Within HSE06 hybrid DFT, In on Sn's site in free-standing monolayer 1T-SnSe2 is found to have a stable charge state at midgap Fermi level of -1 e, a q_max (stable charge states) of 1 e and a q_min (stable charge states) of -1 e.
Within scalar-relativistic r2SCAN, an isolated pair of neutral Te and Pt atoms (lowest electronic state found, the interaction energy over the bare nuclei's repulsion) (remark: not checked against measurements) is found to have a screening function at r = 0.9 Å of 0.00794, a screening function at r = 1 Å of 0.00558 and a screening function at r = 1.1 Å of 0.00393.
Within r2SCAN-D4//ωB97X-D3(BJ), the EI fragmentation pathway SrCl + e⁻ → Sr⁺ + Cl + 2e⁻ (gas phase) (remark: not checked against measurements) is found to have a thermodynamic threshold (T = 0 K) of 10.04 eV.
the aqueous oxidation of the Si-Ge bond of SiH-Ge at a corner of a ten-atom cage cut from silicon and capped with H, as on a (111) face, with Si elsewhere (a cluster model of SiGe) by H2O2 (3 more waters included explicitly, 1 mol dm⁻³ etchant, oxidation proceeds stepwise) was studied in ωB97M-V/SMD//B3LYP-D4 (remark: this method missed its lab check; in ωB97M-V/SMD it lies below a neighboring minimum, so is no barrier from that side), where its first transition-state Gibbs energy referenced to infinitely separated reactants (silicon–oxygen bond formation and 2 hydrogen transfers, 25 °C) equals 97.4 kJ mol⁻¹.
Within r2SCAN+rVV10, the reaction N-AlEt2* + H → N-AlEt* + C2H6 (ligand's removal by a hydrogen atom; following N-H* + AlEt3 → N-AlEt2* + C2H6; the grafted Al is bonded to one N and one NH2 of the surface) on AlN(10-10), with one NH2 on each top Al and one H on each top N (0.93 nm² cell) is found to have a zero-point energy correction to the activation energy from the adsorbed state of 0.07 eV, a zero-point correction to E_TS, with the separated reactants as the zero of energy of 0.10 eV, a change in the pre-reaction adsorption energy on including ZPE of 0.03 eV and a ZPE(separated products) − ZPE(separated reactants) of 0.25 eV.
An O atom (bonded to 1 In and 2 Ga; to 1 In and 3 Ga without the defect; 3.88 Å from the defect) at interstitial H (charge -1; as a hydroxyl; nearest metals Ga at 2.3 Å, Zn at 2.5 Å, Ga at 2.8 Å, Zn at 2.8 Å and Ga at 2.9 Å) in amorphous In-Ga-Zn oxide (In:Ga:Zn = 1:3:2) was studied in HSE06 on r2SCAN geometries (remark: such values missed their lab check; a learned potential made the glass; metals trap two of the electrons, and in HSE06 such forms are almost never as stable as charge +1; the sign means little, as η is near 1), where its C_Q(¹⁷O) equals -1.68 MHz.
ZnEt2 adsorbed on fluorinated rutile TiO2(110), with 5.2 terminal F and 5.2 bridging F per nm² (coverage 0.87 × 10¹⁴ cm⁻², molecular state) was studied in HSE06-D3//r2SCAN+rVV10 (remark: not checked against measurements; its spin isn't that in which it was relaxed; the gap nearly closes, so it's sensitive to the cell and method; depends on the slab's thickness; the surface is metastable, as it has a lower form; at best metastable, as a reacted form is lower in r2SCAN+rVV10), where its binding energy to the surface (negative if bound) equals -1.03 eV.
A Ga atom (bonded to 5 O; to 4 O without the defect; 3.63 Å from the defect) at an O vacancy (charge +2; the missing O was bonded to 3 Ga; nearest metals Ga at 2.4 Å, Ga at 2.5 Å, Ga at 2.6 Å, Ga at 3.5 Å and Ga at 3.5 Å) in amorphous-phase Ga2O3 was studied in LAK on r2SCAN geometries (remark: such values missed their lab check; a learned potential made the glass; includes a lasting rearrangement of the glass), where its ⁷¹Ga quadrupole coupling C_Q (eQV_zz/h) equals -14.2 MHz.
the gas-phase reaction e + MoF2(OH) → OH⁺ + MoF2 + 2e was studied in ωB97M-V//ωB97X-D3(BJ) (remark: not checked against measurements), where its thermodynamic threshold (T = 0 K) equals 17.40 eV.
The reaction aniline → NHPh* + H* (dissociative adsorption) on bare Ru(0001) (1.01 nm² cell) was studied in rev-vdW-DF2//r2SCAN+rVV10 (remark: not checked against measurements), where its adsorption energy before reaction (negative if bound) equals -3.03 eV, its E_rxn (product vs. separated reactants) equals -2.72 eV and its reaction energy at the most stable site found, from separated reactants to product equals -3.02 eV.
SiBr2Cl adsorbed on Si-terminated Mo3Si(110) was studied in r2SCAN+rVV10//rev-vdW-DF2 (remark: the same calculation in rev-vdW-DF2 missed its lab check), where its E_form using HCl, SiH4, HBr and H2 gases as references equals -3.98 eV.
Within r2SCAN meta-GGA, the fcc Cu(111) / 4 atomic planes of CsCl-type NiAl(110) / fcc Cu(111) junction (layers given from bottom to top, coincidence supercell of 16:8:16 surface cells, strain ≤ 3.3%, close-packed directions rotated by 10° then 10° from one crystal to the next, both leads in the same orientation) (remark: an idealized interface) is found to have a spacing between the terminal NiAl plane and the first plane of the upper Cu of 2.17 Å, a closest Al-Cu approach between the NiAl and the upper Cu of 2.37 Å and a closest Ni-Cu approach between the NiAl and the upper Cu of 2.38 Å.